Mo(110) (clean surface), reaction Ru(PhEt)(Et-chd) → C16H21Ru* + H* (by C-H scission; Ru(PhEt)(Et-chd) = (1-ethyl-1,4-cyclohexadiene)(ethylbenzene)ruthenium), simulation cell cross-section 1.12 nm²; optB88-vdW//r2SCAN+rVV10 (remark: not checked against measurements); energy of the adsorbed products relative to the separated reactants: -4.47 eV
Ru(0001) (clean surface), reaction C5H7O2* + NH3 → Hacac + NH2* at a full inhibitor layer of acetylacetone (enol) (bound by Hacac → C5H7O2* + ½ H2; 2.5 per nm²), simulation cell cross-section 1.57 nm²; r2SCAN+rVV10 (remark: this method missed its lab check on layers' densities and losses); energy of the adsorbed products relative to the separated reactants: -0.07 eV; reaction energy to the fully separated products, referenced to the separated reactants: 1.22 eV; overall reaction energy, separated reactants to separated products (annealed surface): 1.10 eV; desorption energy of the gaseous by-product: 1.28 eV
mono-H-terminated Si(111), one H per top-layer Si, etch step (*Si)SiCl3 + Cl2(g) → *SiCl + SiCl4(g) (Cl2 breaking the last Si-Si back bond; once the site has reacted with 2 HCl), 1.15 nm^2 surface supercell; r2SCAN+rVV10 (remark: not checked against measurements); energy of the separated products relative to the separated reactants: -3.51 eV